r2SCAN-D4//ωB97X-D3(BJ) gives the gas-phase ion-pair formation e⁻ + Sn(NMe2)3 → Sn(NMe2)2⁻ + NMe2⁺ (rearranged) + e⁻ (remark: not checked against measurements) a thermochemical threshold energy at 0 K of 6.27 eV.